DFT results

[r2SCAN] TlRaLaCuO5 [P21]: energy of the lowest non-ferromagnetic order relative to the ferromagnetic state = -81 meV per magnetic atom
[r2SCAN] orthorhombic copper oxysulfate [Fddd]: energy of the lowest non-ferromagnetic order relative to the ferromagnetic state = -18 meV per magnetic atom
[r2SCAN+U] monoclinic NbVCl4F2 [C2/m]: energy of the lowest non-ferromagnetic order relative to the ferromagnetic state = -24 meV per magnetic atom
[r2SCAN] monoclinic CuPdF6 [C2]: energy of the lowest non-ferromagnetic order relative to the ferromagnetic state = 6 meV per magnetic atom